{"compound": "gaseous AlCl2(OSiH3)⁻", "system": "doublet, anion of: dichloro(siloxo)aluminium", "method": "ωB97X-D3(BJ)", "E_ZPE [eV]": 0.882, "lowest harmonic vibrational wavenumber [1/cm]": 26, "highest vibrational frequency in the harmonic approximation [1/cm]": 2204}
{"compound": "rutile-structured TiO2 with Ti-site Ge substitution (1 in 8 f.u.)", "system": "monodomain Cm phase, (110) film epitaxially constrained to the IrO2 lattice, ideal rutile frame with a ≤ b, fixed strain, T = 0 K", "method": "DFT (PBEsol)", "remark": "the same calculation in r2SCAN+rVV10 missed its lab check; for one orientation of the dopants; the cell is polar, so this may be a frozen ferroelectric's response; undoped rutile TiO2 comes out much too soft", "out-of-plane dielectric constant between fields of ±1 MV/cm": 113, "induced OOP polarization at 1 MV/cm (dielectrically stiffer sense) [μC/cm²]": 8.96, "out-of-plane energy storage density at 1 MV/cm (stiffer polarity) [J/cm³]": 4.40}
{"compound": "Ti(CH3)(NH3)Cl3(ads) → Ti(CH3)Cl3(ads) + NH3(ads) on mixed-terminated (N/Ti) TiN(100)", "method": "harmonic transition-state theory on rev-vdW-DF2", "remark": "this method missed its lab check on barriers; only an estimate, as no saddle converged", "base-10 logarithm of the forward reaction rate constant in s⁻¹ at 200 °C": 7.3, "base-10 logarithm of the forward reaction rate constant in s⁻¹ at 300 °C": 8.6, "base-10 logarithm of the forward reaction rate constant in s⁻¹ at 400 °C": 9.5}
{"compound": "amorphous SiO2 with an amorphous Al2O3 overlayer", "system": "Al atom (bonded to 4 O at 1.73 to 1.80 Å; 2.4 Å from the defect's centre; 0.9 Å into the amorphous Al2O3 from the interface) at interstitial H (charge +1; 0.4 Å into the amorphous Al2O3 from the interface) in a stack", "method": "PBEsol ΔSCF on HSE06 geometries", "remark": "atoms' shifts narrowly missed their lab check; one small model of the interface; the frozen core made Al's shifts 12% off in test molecules", "Al 2p XPS peak shift toward higher binding energy from the average position inside the amorphous Al2O3 before the defect is introduced [eV]": 1.07, "Al 2p binding energy shift due to initial-state effects, relative to the line averaged over the interior of the amorphous Al2O3 before the defect is introduced [eV]": 0.88, "final-state term in ΔE_B(Al 2p), taking the interior mean of the defect-free amorphous Al2O3 as zero [eV]": 0.19}
{"compound": "a-InGaZnO (In:Ga:Zn = 4:2:3)", "system": "O atom (neighbours Zn at 2.02 Å (which has 4 O), Zn at 2.05 Å (4 O), Zn at 2.11 Å (4 O), In at 2.13 Å (5 O); 2.62 Å from the defect) at an O vacancy (charge 0; the missing O was bonded to 2 In, 1 Ga and 1 Zn; nearest metals In at 1.7 Å, Zn at 1.9 Å, In at 2.5 Å, Ga at 2.6 Å and Zn at 3.5 Å)", "method": "HSE06 ΔSCF on r2SCAN geometries", "remark": "not checked against measurements; a learned potential made the glass; it may ionize in a larger cell", "E_B(O 1s) − ⟨E_B(O 1s, defect-free film)⟩ [eV]": -0.54}
{"compound": "nonpolar o-phase (Pbcn) HfO2 (100) film with 6 layers of metal ions and vacuum on both sides", "system": "indexed using lattice constants 4.9 × 5.7 × 5.2 Å, uncoated, variable-cell relaxation in plane, as-cut area basis", "method": "HSE06 on r2SCAN+rVV10 geometries", "remark": "not checked against measurements; the k-mesh can miss a band edge", "two-surface average ionization energy (IE) [eV]": 8.61, "electron affinity averaged over both surfaces [eV]": 2.81, "calculated band gap E_g (counting any surface states) [eV]": 5.8}
{"compound": "reaction Ru(EtCp)(dmpd)* → Ru(cyclo[C(CHCH3)CHCHCHCH])(dmpd)* + H* on Ru(0001) precovered with 0.6 dmpd per nm²", "system": "1.59 nm² cell, dmpd: 2,4-dimethylpentadienyl", "method": "harmonic transition-state theory on RPBE//rev-vdW-DF2", "remark": "may be too fast, as any rise to the separated fragments isn't counted; the reactant is unbound in this method, so this means little", "base-10 logarithm of the forward reaction rate constant in s⁻¹ at 200 °C": 7.1, "base-10 logarithm of the forward reaction rate constant in s⁻¹ at 300 °C": 8.1, "base-10 logarithm of the forward reaction rate constant in s⁻¹ at 400 °C": 8.8}
{"compound": "gas-phase reaction NbCl4(OSiMe3) → NbCl4 + OSiMe3", "method": "ωB97M(2)//PBE0-D3(BJ)", "remark": "not checked against measurements", "bond dissociation enthalpy (BDE) at 298 K [kJ/mol]": 404.2}
{"compound": "cubic diamond (carbon)", "system": "interstitial C, charge -1, spin 1/2, about C2v symmetry, nucleus: C with 4 C at 1.49 to 1.56 Å, 2.21 Å from the atom with the most spin, mean of 4 alike", "method": "hybrid DFT (HSE06)", "A(¹³C) principal value (smallest in magnitude) [MHz]": 36.0, "principal ¹³C hyperfine coupling constant of intermediate magnitude [MHz]": 36.8, "A(¹³C) principal value (largest in magnitude) [MHz]": 46.0, "core-polarization correction to the ¹³C Fermi-contact hyperfine coupling [MHz]": -2.05}
{"compound": "CsCl-type RhIn", "space_group": "Pm-3m", "system": "r2SCAN structure", "method": "r2SCAN + Boltzmann transport with a constant mean free path", "remark": "not checked against measurements; the lattice has imaginary phonons at 295 K in one or more functionals", "transverse orbital magnetoresistance Δρ/ρ at Bλ = 100 T nm (averaged over three axes) [%]": 0.75, "transverse orbital magnetoresistance Δρ/ρ at Bλ = 1000 T nm (averaged over three axes) [%]": 29, "three-axis-averaged longitudinal orbital magnetoresistance at Bλ = 100 T·nm [%]": 0.083, "three-axis-averaged longitudinal orbital magnetoresistance at Bλ = 1000 T·nm [%]": 1.9}
{"compound": "reaction AlH3(N(CH3)3)* → AlH2(N(CH3)3)* + H* on Al-terminated θ-CuAl2(001) precovered with 2.2 acac per nm²", "system": "1.83 nm² cell, acac: acetylacetonate", "method": "r2SCAN+rVV10//rev-vdW-DF2", "remark": "the same calculation in rev-vdW-DF2 missed its lab check on clean surfaces' barriers; the surface itself rearranges; the layer rearranges into a higher form than its reference, and a lower one may exist; the layer has a lower arrangement that the search missed; the barrier may be too high, as the path starts above the reactants' lowest state", "activation barrier relative to the adsorbed reactant [eV]": 1.19}
{"compound": "c-elemental silicon", "system": "Nb interstitial, charge +2, spin 3/2, about Td symmetry, nucleus: Si with 4 Si at 2.36 Å, 9.73 Å from the atom with the most spin, mean of 12 alike", "method": "DD-PBE0 on HSE06 geometries", "remark": "sensitive to the k-mesh", "atomic spin population (Voronoi partitioning) [electrons]": 0.004}
{"compound": "amorphous In-Zn oxide (In:Zn = 1:3)", "system": "O atom (bonded to 4 Zn; 3.08 Å from the defect) at interstitial H (charge -1; as H on metal; nearest metals Zn at 1.6 Å, Zn at 1.9 Å, In at 2.9 Å, Zn at 3.0 Å and Zn at 3.0 Å)", "method": "DFT (r2SCAN)", "remark": "such values missed their lab check; a learned potential made the glass; usually not the lowest form at this charge; the sign means little, as η is near 1", "¹⁷O QCC (C_Q) [MHz]": 2.28, "asymmetry parameter η of the electric field gradient tensor": 1}
{"compound": "an isolated pair of neutral Y atoms", "system": "lowest electronic state found", "method": "scalar-relativistic r2SCAN", "excitation energy from the lowest to the next electron configuration found at 0.3 Å [eV]": 0.33, "excitation energy from the lowest to the next electron configuration found at 0.45 Å [eV]": 1, "excitation energy from the lowest to the next electron configuration found at 0.5 Å [eV]": 0.52, "excitation energy from the lowest to the next electron configuration found at 0.6 Å [eV]": 0.63, "excitation energy from the lowest to the next electron configuration found at 0.7 Å [eV]": 0.54, "excitation energy from the lowest to the next electron configuration found at 0.8 Å [eV]": 0.01}
{"compound": "amorphous Ga-Zn-O with Ga:Zn = 1:2", "system": "H atom (neighbours Ga at 1.66 Å (which has 4 O), Zn at 1.78 Å (3 O); nearest O at 2.56 and 2.65 Å) at an O vacancy holding one H (charge 0; as H on metal; the missing O was bonded to 2 Ga and 1 Zn; nearest metals Zn at 1.9 Å, Ga at 2.0 Å, Ga at 2.0 Å, Zn at 2.5 Å and Ga at 3.3 Å)", "method": "LAK on r2SCAN geometries", "remark": "a learned potential made the glass; it may ionize in a larger cell; this form is never the stable one in HSE06", "atomic s spin population ρ_s in the PAW sphere [electrons]": 0.013}
{"compound": "SiMe3Cl adsorbed on hydroxylated wurtzite ZnO(0001), with 5.6 bridging OH per nm²", "system": "non-dissociative adsorption, θ = 0.92 nm⁻²", "method": "ωB97M-V//r2SCAN+rVV10", "remark": "not checked against measurements; the slab has an unscreened polarization field; at best metastable, as a reacted form is lower in r2SCAN+rVV10", "E_ad (negative values indicate attraction to the surface) [eV]": -0.65}
{"compound": "gas-phase dissociative electron attachment e⁻ + SnH2(OMe)2 → SnH(OMe)2⁻ + H", "method": "B2GP-PLYP-D3(BJ)//ωB97X-D3(BJ)", "remark": "not checked against measurements", "E_th (thermochemical, 0 K) [eV]": 0.44}
{"compound": "reaction Ti(CH2)* → Ti* + CH2* on Si-terminated C54-TiSi2(111)", "method": "r2SCAN+rVV10//rev-vdW-DF2", "remark": "the same calculation in rev-vdW-DF2 missed its lab check; the saddle has no imaginary mode on a rigid slab", "activation barrier relative to the adsorbed reactant [eV]": 0.85}
{"compound": "Re(0001) with a terrace Br coverage of 1.0 nm⁻²", "system": "etch step *ReBr + *Br → ReBr2(g) (the Re is an adatom, and takes Br from the terrace), 1.05 nm^2 surface supercell", "method": "r2SCAN+rVV10", "remark": "the open-shell product is less sure", "zero-point correction to the reaction energy to the separated products [eV]": -0.03}
{"compound": "CO⁺ + MnI + 2e⁻ fragmentation channel of gas-phase MnI(CO) under electron impact", "method": "ωB97M-V//ωB97X-D3(BJ)", "remark": "not checked against measurements; unsure, as CCSD(T) disagrees", "E_th (thermochemical, 0 K) [eV]": 14.86}
{"compound": "zinc blende aluminum monophosphide", "space_group": "F-43m, no. 216", "system": "Si interstitial", "method": "DFT (r2SCAN)", "remark": "the guest may have taken a host atom's site; this charge state isn't settled", "d_min(Si–P), q = +4 [Å]": 2.26}
{"compound": "O vacancy near the amorphous HfO2/amorphous InGa3Zn2O8 interface", "system": "0.2 Å into the amorphous HfO2 from interface 1, total charge 0, reaction: the O vacancy + H2 → 2 H on its cations", "method": "r2SCAN + transition-state theory with a kT/h prefactor", "remark": "one path at one site in one model; the products have a lower arrangement; not checked against measurements", "zero-point-corrected log10 of the reverse reaction rate in s⁻¹ at 125 °C": 2.9, "zero-point-corrected log10 of the reverse reaction rate in s⁻¹ at 400 °C": 7.2}
{"compound": "free-standing 1T-SnS2 monolayer with F at the S site", "method": "dielectric-dependent range-separated hybrid r2SCAN", "remark": "such values missed their lab check", "ε(0/-1) − E_v [eV]": 2.97, "E_c − ε(0/-1) [eV]": 0.61, "(0/-1) transition level referenced to vacuum [eV]": -5.05}
{"compound": "m-ZrO2(-111) hydroxylated with 4.5 bridging OH nm⁻²", "system": "reaction O-H* + Zr(NMe2)4 → O-Zr(NMe2)3* + HNMe2 (Zr(NMe2)4 = tetrakis(dimethylamido)zirconium) at a full inhibitor layer of (dimethylamino)trimethylsilane (bound by SiMe3(NMe2) + H* → SiC3H9* + C2H7N; 3.0 per nm²), less one molecule per cell,, 1.33 nm² slab cell, gas phase at 10 Pa", "method": "transition-state theory on HSE06-D3(BJ)//r2SCAN+rVV10", "remark": "not checked against measurements; a higher saddle may lie on the way; an unconfirmed saddle; with estimated vibrations", "Arrhenius E_a of the reaction from the adsorbed state at 250 °C [eV]": 0.49, "common logarithm of the forward reaction rate coefficient (per second, from the adsorbed state) at 250 °C": 8.4, "log10(k_rev/s⁻¹) at 250 °C": 4.5, "decadic logarithm of the reaction probability per incident molecule at 250 °C": -2.7}